Calculations on hexafluoroacetylacetone (enol) adsorbed on fluorinated monoclinic HfO2(001), with 7.6 bridging F per nm² (intact molecule, surface coverage 0.95 nm^-2) with r²SCAN+rVV10 (remark: one of several forms of this termination; the surface is metastable, as it has a lower form; at best metastable, as a reacted form is lower in r2SCAN+rVV10) yield a net Bader charge on the adsorbate of -0.18 e and a vacuum level shift on adsorption of -0.13 eV.